Simulation summary

With r2SCAN meta-GGA, we obtain for AlCa₂Pd₂ [C2/c, #15] a rms displacement along one axis at 298 K (Ca) of 0.104 Å, a rms displacement along one axis at 298 K (Pd) of 0.096 Å and a rms displacement along one axis at 298 K (Al) of 0.097 Å. Calculations on BeCu₂GeS₄ [I4̄2m, #121] with r2SCAN meta-GGA yield a powder d of 15.3 pm/V, a largest d with pump and harmonic polarised alike of 20.9 pm/V and a Miller ratio of 0.048 pm/V.